near-interface Ga dangling bond (three As neighbours) with an extra Cl, HfO₂ on GaAs(110), interface 2: lower (110) face of GaAs abutting HfO₂, 0.9 Å into GaAs / r2SCAN meta-GGA (remark: one site in one model; the site was built around H, so may be tight; a lower structure may be missing; the passivant also bonds to other atoms; not checked against measurements) / passivation reaction energy Er (products minus reactants) using Cl₂ molecules as the reference, with the Fermi level halfway between the GaAs band edges -2.10 eV / passivation energy E_pass (HCl in, 1/2 H₂ out, negative = exothermic) at midgap Fermi level of GaAs -1.13 eV
polar orthorhombic hafnium(IV) oxide [Pca2₁], Ta_Hf-Al_Hf pair, charge +1, spin 1/2, about C1 symmetry, nucleus: Ta with 7 O at 1.93 to 2.26 Å, part of the defect, 4.19 Å from the atom with the most spin / DD-PBE0 on HSE06 geometries (remark: the electron may be partly the host's own) / site spin magnetisation (Voronoi-cell integration) 0.000 electrons
O on N's site with added H near the interface of pseudomorphic Al0.25Ga0.75N on GaN(0001), 4.2 Å into the GaN from interface 1, the Ga face, (0001), of GaN against Al0.25Ga0.75N / HISS (remark: one site in one model; not checked against measurements) / binding energy of H relative to a free H atom (positive if bound), charge state +1 before and after binding -0.71 eV
reaction HfH(cyclo[CCHCHCHCH])Cp(NH)* → HfH(cyclo[CCHCHCHCH])(NH)* + (Cp)* on Hf/N-terminated HfN(100) / harmonic transition-state theory on RPBE//rev-vdW-DF2 (remark: the saddle has no imaginary mode on a rigid slab; the barrier may be too low, as DFT didn't follow the whole path) / log₁₀ of the forward rate constant kf (s⁻¹) at 200 °C 0.2 / log₁₀ of the forward rate constant kf (s⁻¹) at 300 °C 2.3 / log₁₀ of the forward rate constant kf (s⁻¹) at 400 °C 3.7 / 300 °C reverse rate constant per site at unit coverages, log10(k/s⁻¹) 3.9
Cl substituting for Si at the Σ3 (112)[1-10] symmetric tilt grain boundary in fluorite CoSi2, substituting for Si 3.2 Å from the boundary plane, one solute atom per 1.04 nm² / r2SCAN meta-GGA (remark: not checked against measurements) / segregation energy E_seg (zero: solute substituting in bulk CoSi₂, negative: bound) -0.19 eV
short-circuited Mo(110)/HfO₂(001)/Mo(110) capacitor with a polar Pca2_1 film, 8 cation planes thick, bcc Mo strained to fit the film, abrupt single-domain model, polarization counted from cubic fluorite, with 1/2 O added for each outermost cation at its top interface, polarized toward the top interface, planes counted from the interface that the polarization points away from / r2SCAN+rVV10 (remark: not checked against measurements) / out-of-plane polar cation–anion displacement δz in cation plane 8 0.27 Å
Ir(111), with a quarter layer of O in fcc hollows (2×2), Cl atom (bonded to Nb, and to Ir of the surface; one of 2 alike) of intact adsorbed NbCl5, coverage 0.98 per nm² / RPBE ΔSCF on r2SCAN+rVV10 geometries (remark: not checked against measurements; partly dissociated, with a bond stretched by over 18%; at best metastable, as a reacted form is lower; a bond of the surface opens) / ΔEB(Cl 2p3/2) + Φ(adsorbate-free surface), relative to the average over 5 Cl bonded to Nb in gaseous NbCl₅ -2.41 eV
Si substituting for Se in free-standing monolayer GaSe / HSE06 hybrid DFT (remark: the defect holds the carrier little better than the perfect sheet does; a charge is only barely stable; such values missed their lab check) / transition level ε(2+/+) measured from the VBM -0.62 eV / transition level ε(2+/+) measured down from the CBM 3.47 eV / vacuum-aligned ε(+2/+1) -6.93 eV
rhombohedral YOF [R-3m], interstitial Au / HSE06 hybrid DFT (remark: the guest may have taken a host atom's site) / Au–F nearest-neighbour bond length for charge -1 2.63 Å
zirconium boride [P6/mmm], point defect K_Zr / r2SCAN meta-GGA / QTAIM atomic charge q(K) 0.51 e / K magnetic moment 0 μ_B / relaxation volume ΔV_rel 6.9 Å3 / shortest K-B interatomic distance 2.60 Å / shortest K-Zr interatomic distance 3.16 Å
a-Al₂O₃/β-Ga₂O₃(2̄01), Ga atom (bonded to 3 O at 1.93 to 2.13 Å; 1.5 Å from the defect's centre; 3.8 Å into the β-Ga2O3 from the interface) at an O vacancy (charge 0; 3.1 Å into the β-Ga2O3 from the interface) in a stack / HSE06 hybrid DFT (remark: one small model of the interface; the glass has partly ordered) / ground-state Ga partial charge from intrinsic atomic orbitals 0.62 e
monoclinic zirconium(IV) oxide, Oᵢ-Hf_Zr pair, charge -1, spin 1/2, about C1 symmetry, nucleus: Zr with 8 O at 2.06 to 2.37 Å, 2.35 Å from the atom with the most spin / PBEsol on HSE06 geometries (remark: this charge is never the stable one; the isotropic part is numerically unsure by about 3 MHz; the isotropic part lacks core polarization) / ⁹¹Zr Fermi contact term A_iso 4.34 MHz
near-interface V_O, amorphous Al₂O₃ on 1L WSe₂, 1.7 Å into the amorphous Al2O3 from interface 1, total charge 0, reaction: the O vacancy + H2 → 2 H on its cations / RPBE (remark: one path at one site in one model; may include a change elsewhere in the stack; not checked against measurements) / initial-state energy relative to the isolated neutral site and gas-phase H₂ 0.81 eV / TS energy referenced to the separated reactants, neutral site and gas-phase H₂ 1.68 eV / formation energy of the final state from the neutral site and gas-phase H₂ -0.04 eV
amorphous ternary oxide containing indium and zinc in a mole ratio of 2 to 1, O atom (of a hydroxyl; neighbours In at 2.25 Å (which has 5 O), In at 2.29 Å (6 O), In at 2.32 Å (6 O); H at 0.971 Å; 0.97 Å from the defect) at interstitial H (charge +1; as a hydroxyl; nearest metals Zn at 2.4 Å, In at 2.6 Å, Zn at 2.8 Å, In at 2.9 Å and In at 2.9 Å) / LAK with a full core hole on r2SCAN geometries (remark: such values missed their lab check; a learned potential made the glass) / shift in the O K-edge absorption threshold with respect to the same atom without the defect 2.27 eV / O K-edge XAS centroid shift vs. the same atom in the defect-free structure 1.22 eV
CH₃C(CH₂)NH₂* → CH₃C(CH)NH₂* + H* on Pt(111) / harmonic transition-state theory on RPBE//rev-vdW-DF2 / log₁₀ of the forward rate constant kf (s⁻¹) at 200 °C 3.6 / log₁₀ of the forward rate constant kf (s⁻¹) at 300 °C 5.3 / log₁₀ of the forward rate constant kf (s⁻¹) at 400 °C 6.5 / 300 °C reverse rate constant per site at unit coverages, log10(k/s⁻¹) 6.2 / log₁₀ of the surface reaction probability per collision from the gas phase at 300 °C -8.5
Si-on-Hf substitutional defect near the amorphous HfO₂/amorphous InGaZnO₄ heterointerface, 2.6 Å deep in a-HfO₂, measured from interface 1 / TASK (remark: one site in one model; a metastable level in HSE06; includes a wider rearrangement of the stack; involves a charge at which the stack's own anions bond to each other; the same calculation in HSE06 missed its lab check) / (+2/+1) charge transition level above the a-InGaZnO₄ VBM 0.84 eV
α-aluminum(III) oxide, Zr_Al-Mg_Al pair, charge +1, spin 1/2, about C1 symmetry, nucleus: O with 3 Al at 1.84 to 2.02 Å and 1 Mg at 2.37 Å, with the most spin / r2SCAN on HSE06 geometries / e²qQ/h for ¹⁷O -8.48 MHz / site spin magnetisation (Voronoi-cell integration) 0.523 electrons
molybdenum mononitride [Pnma], bound C–vacancy pair, with the vacancy on the N site,, C coordinated by 6 Mo, vacancy formation energy included, referenced to diamond and elemental N / PBEsol on rescaled r2SCAN geometries (remark: not checked against measurements; the defect's cell may have distorted, which slightly raises its energy) / heat of solution without zero-point correction 1.27 eV
ScF₃(100) surface at a six-coordinate site, ligand transfer F* + TiCl4 → Cl* + TiFCl3, which hands Cl to a top Sc atom (originally bonded to 6 F), surface unit cell of 1.62 nm² / r2SCAN+rVV10 / net Bader charge on the reacting Sc atom at the saddle point 2.27 e / net Bader charge on the reacting F atom at the saddle point -0.67 e / net Bader charge on the reacting Ti atom at the saddle point 2.13 e / net Bader charge on the reacting Cl atom at the saddle point -0.72 e
O vacancy near the SiO₂/Si₀.₅Ge₀.₅(001) interface, with Si₀.₅Ge₀.₅ strained to Si, depth 1.8 Å in a-SiO₂ from interface 1, 2-fold Si-coordinated site, EF = EV(Si₀.₅Ge₀.₅), O₂ molecule as reference / r2SCAN meta-GGA (remark: one site in one model; not checked against measurements) / E_f (q = 0) 5.28 eV
moly disulfide, sulfur recoil atom, 2H stacking, PKA with 3 bonded Mo, 150-atom cell, 0 K, lattice from r2SCAN+rVV10, launched along [0.7 0.3 -1 0.48] (31° from a bonded neighbour), path 0.8 Å from the S atom 4.4 Å in front, one trajectory with 51.4 eV recoil energy / r2SCAN molecular dynamics / kinetic energy of the primary knock-on atom at 3.88 fs 46.32 eV / kinetic energy of the primary knock-on atom at 5.25 fs 41.32 eV / kinetic energy of the primary knock-on atom at 8.29 fs 29.29 eV / kinetic energy of the primary knock-on atom at 11.81 fs 25.59 eV / kinetic energy of the primary knock-on atom at 17.3 fs 24.40 eV / kinetic energy of the primary knock-on atom at 26.81 fs 12.18 eV
amorphous ternary oxide containing indium and zinc in a mole ratio of 1 to 1, In atom (bonded to 6 O; 3.49 Å from the defect) at an O vacancy holding one H (charge +1; as H on metal; the missing O was bonded to 1 In and 3 Zn; nearest metals In at 1.8 Å, Zn at 2.1 Å, Zn at 2.3 Å, Zn at 3.1 Å and Zn at 3.3 Å) / LAK on r2SCAN geometries (remark: such values missed their lab check, which had only other elements; a learned potential made the glass; includes a lasting rearrangement of the glass) / quadrupole coupling constant C_Q of ¹¹⁵In 161 MHz
bare Ta(110), ordered monolayer of the phosphonic acid C11H26NO3P (R-PO(OH)2 → RPO3H* + ½ H2, R = 11-aminoundecyl), 5.21 molecules per nm², 2 per cell / r2SCAN+rVV10 on rev-vdW-DF2 geometries (remark: not checked against measurements) / energy of reaction per attached molecule starting from the unfunctionalised substrate and the gas (negative if downhill) -4.21 eV / work function of the bare surface 5.00 eV
gallium mononitride, Sc_Ga-Li_Ga pair, spin-polarized, total moment 1 μB at charge state -1 and 0 μB at charge state -2 / HSE06 hybrid DFT (remark: such energies were too low in their lab check) / vertical optical emission energy, conduction band to defect, charge -1 before capture 1.32 eV / E_abs for electron photoemission to the conduction band from q = -2 (vertical) 2.64 eV / vertical luminescence energy for valence-band hole capture, initial defect charge -2 0.57 eV / vertical optical transition energy for hole ionization at q = -1 1.90 eV
CH₃CH₂OH* → CH₃CH₂O* + H* on Ru(0001) precovered with 9.8 CO/nm², 1.02 nm² surface supercell / RPBE//rev-vdW-DF2 (remark: the barrier may be too high, as the path starts above the reactants' lowest state; any barrier to entering the layer is left out) / Ea,app (from the gas-phase reactant) 1.42 eV
Ga vacancy near the interface of SiO₂ on polar Al₀.₂₅Ga₀.₇₅N, 3.2 Å from interface 1 toward the Al₀.₂₅Ga₀.₇₅N bulk, metal-polar (0001) Al₀.₂₅Ga₀.₇₅N/SiO₂ boundary, bonds to 4 N / TASK (remark: one site in one model; a broken-symmetry spin state; the same calculation in HSE06 missed its lab check) / defect effective U parameter centered on charge state 0 0.71 eV
Si nitride Si-N bond cleavage by HF₂⁻ (SiF₃-NHSiH₃ cluster, aqueous phase), 1 additional explicit water molecule(s), etchant 1 mol/L, associative pathway / r2SCAN-D4/SMD//B3LYP-D4 (remark: this method missed its lab check; with so few waters the separated reactants lie too high, so the etchant seems too reactive) / free energy of the pre-reaction complex with respect to the isolated reactants at 25 °C 16.2 kJ mol⁻¹ / free-energy difference at 25 °C (first intermediate, an adduct, minus separated reactants) -27.7 kJ mol⁻¹ / G(TS2) − G(separated reactants) at 25 °C (TS2: Si–O formation + 2 H transfers) 0.6 kJ mol⁻¹ / ΔG(separated reactants → adduct Int2) at 25 °C -55.6 kJ mol⁻¹ / G(TS3, Si-N breaking) − ΣG(isolated reactants) at 25 °C -30.8 kJ mol⁻¹ / Gibbs energy ΔG of the post-reactive complex relative to the reactants at infinite separation (25 °C) -70.2 kJ mol⁻¹
Co atom dissolved interstitially in amorphous As₂Se₃, mean of per-cell minimum-energy sites / r2SCAN+rVV10 on r2SCAN geometries (remark: not checked against measurements; a learned potential made the glass; the guest binds to a flaw of the glass in some cells) / transition level ε(2+/+) measured from the VBM 0.13 eV / transition level ε(+/0) measured from the VBM 0.38 eV / transition level ε(0/-) measured from the VBM 0.81 eV
rutile GeO₂ (P42/mnm) with Ta at 4.17% of the Ge positions and a dopant density of 1.5 × 10²¹ /cm³, without spin-orbit coupling, periodic arrangement of neutral dopant atoms, undoped bulk r2SCAN cell dimensions / HSE06 on r2SCAN geometries (remark: not checked against measurements) / computed mean energy of the in-gap dopant band (majority spin, VBM = 0) 3.48 eV / computed lowest energy of the dopant-induced majority-spin band in the gap, referenced to the top of the valence band 3.46 eV / computed majority-spin in-gap impurity band maximum above the valence band edge 3.49 eV / majority-spin in-gap impurity band (IB) filling factor 100 % / weight of the majority-spin in-gap impurity states on the Ta site 76 % / weight of the majority-spin in-gap impurity band on the neighbors of Ta 4 %
bare (101̄0) surface of wurtzite ZnO, recoil ejection of Zn from the surface, PKA: Zn, 3 Zn-O bonds to the surface, depth 0.34 Å below the highest atom, recoil energy 10.81 eV at polar angle 50° from the outward normal, random unblocked azimuth, 1.34 nm² cell, 0 K, single MD trajectory / r2SCAN molecular dynamics (remark: may be off, as the trajectory didn't conserve energy well) / local magnetic moment in the atomic spheres of the Zn at 169.39 fs 0.01 μ_B / local magnetic moment in the atomic spheres of the Zn at 217.39 fs 0.00 μ_B
(0001) face of bare rhenium, ordered monolayer of the amine C6H7N (R-NH2 → RNH2*, R = phenyl), areal density 4.36 nm⁻², 2-molecule supercell / rev-vdW-DF2 (remark: not checked against measurements) / work function of the bare surface 5.28 eV
α-cristobalite SiO2(101) with 4.9 single silanols per nm², etch step (*O)SiCl3 + Cl2(g) → *OCl + SiCl4(g) (Cl2 breaking the last Si-O back bond; once the site has reacted with 2 HCl), 1.63 nm² cell / transition-state theory on r2SCAN+rVV10 (remark: this method missed its lab check on barriers; a lower path may exist) / log10 reaction rate (s⁻¹ per free site, from gas, 1 Torr, 25 °C) -40.4 / log10 reaction rate (s⁻¹ per free site, from gas, 1 Torr, 250 °C) -22.3 / log10 reaction rate (s⁻¹ per free site, from gas, 1 Torr, 600 °C) -12.5 / log₁₀[k(25 °C)/s⁻¹] for reaction from the adsorbed complex -35.6 / log₁₀[k(250 °C)/s⁻¹] for reaction from the adsorbed complex -15.6 / log₁₀[k(600 °C)/s⁻¹] for reaction from the adsorbed complex -4.9